Computed values

HSE06 on r²SCAN geometries run on amorphous InGaZnO₄ generated with a cooling rate of 3 K/ps, In atom (bonded to 6 O at 2.13 to 2.40 Å), quenched structure 1, no defects (remark: such values missed their lab check, which had only other elements; a learned potential made the glass) finished: C_Q (e²qQ/h) of ¹¹⁵In = 161 MHz